First-principles data

transition-state theory on HSE06-D3(BJ)//r2SCAN+rVV10 run on non-crystalline SiO2 with 4.1 surface OH groups per square nanometer, reaction [C5H9O2]* + HfCp(NMe2)3 → NMe2* + [C5H9O2]Hf(C5H5)(NMe2)2 (HfCp(NMe2)3 = (cyclopentadienyl)tris(dimethylamido)hafnium) at a full inhibitor layer of pivalic acid (bound by tBuCOOH + OH* → C5H9O2* + H2O; 2.8 per nm²), less one molecule per cell,, surface cell area 1.45 nm², p = 10 Pa (remark: not checked against measurements; from a constrained structure, not a true saddle; one patch of a glass that a learned potential made; the slab has a lower form; with estimated vibrations) finished: log10(k/s⁻¹) from the adsorbed state at 250 °C = -8.8
LDA run on polar orthorhombic (Pca21) Hf0.5Zr0.5O2, clamped to the polar phase's (111) plane at +1% biaxial strain, in its own lowest orientation, one quasi-random Hf16Zr16O64 cell (remark: not checked against measurements) finished: shortest edge length of the pseudo-cubic unit cell = 5.018 Å, intermediate pseudocubic lattice parameter = 5.030 Å, longest pseudocubic lattice parameter = 5.220 Å